DFT results

Crystal & Symmetry & System & Functional & Remark & Result \\
\hline
NaCuSe & P4/nmm & - & DFT (PBE) & - & energy of formation -0.60 eV/atom \\
MnFePtCo & P4mm & - & DFT (PBEsol) & doubtful & density of states within about 0.4 eV of the Fermi level 0.961 states/eV per atom; largest spin moment on one atom 3.162 μB \\
TiNb & Cmmm & (010) in-plane biaxial strain of +3% & SCAN & - & density of states within about 0.2 eV of the Fermi level 1.748 states/eV per atom; mean Fermi velocity 3.504 10⁵ m/s \\
NaZnAs & P4/nmm & under biaxial strain of +2.25% in the (001) plane, other dimensions fixed & HSE06@PBE & - & calculated smallest direct gap 1.118 eV \\
W2CuPt & Pmm2 & - & DFT (PBEsol) & - & energy of formation 0.03 eV/atom \\
ordered PtS0.5Se0.5 & P-6m2 & - & DFT (PBE) & - & energy of formation 0.03 eV/atom \\
Au2PdIn & P4/mmm & - & PW91 & - & calculated band gap 0.00 eV \\
Mg3Zn3S5Se & P3m1 & -1.5% uniaxial strain along [11-20] & LAK & - & hole mass (harmonic mean over directions) 0.528 m_e \\
Mo4S3Se5 & P3m1 & P3m1 order with 30% unlike pairs & PET-MAD-S 1.6+D3(BJ) (machine-learned potential) & - & volume 19.5 Å³/atom \\
MgPbSe2 & P3m1 & - & DFT (LDA) & - & volume 30.6 Å³/atom \\
RuNiAl4 & R-3m & +2% biaxial strain in the (10-10) plane & PET-OMat-S (machine-learned potential) & - & volume 16.4 Å³/atom \\
ordered Sc0.75In0.25N & R-3m & under uniaxial strain of +0.8% in the [0001] direction & DFT (PBEsol) & - & volume 11.6 Å³/atom \\
InKH2O2 & C2 & - & DFT (PBEsol) & doubtful: the gap is so narrow that the bands may be inverted & mean electron mass 0.04 m_e \\
Mg2Cd2Zn3O7 & R3m & - & SevenNet-0 (machine-learned potential) & - & energy of formation -1.64 eV/atom \\
Y2SSe2 & P-6m2 & - & DFT (PBE) & doubtful: it includes the strain energy of another functional's geometry & energy of formation -1.72 eV/atom \\
TiPt2NiSi4 & Pm & under uniaxial strain of -1% in the [010] direction & DFT (PBE) & - & volume 14.7 Å³/atom \\